{"compound": "NiNb2Se6", "space_group": "C2/m, monoclinic", "method": "rVV10", "density [g cm⁻³]": 5.896, "average nearest-neighbor distance ⟨d_NN⟩ [Å]": 2.491, "a [Å]": 12.68, "lattice constant b [Å]": 3.433, "lattice constant c [Å]": 10.57, "cell angle beta (conventional cell) [°]": 118.4}
{"compound": "HfMnTe4", "space_group": "P-3m1", "method": "r2SCAN+rVV10", "density [g cm⁻³]": 7.118, "average nearest-neighbor distance ⟨d_NN⟩ [Å]": 2.796, "a [Å]": 3.939, "lattice constant c [Å]": 12.91, "⟨d⟩ from the Hf site to its 6 NNs [Å]": 2.875}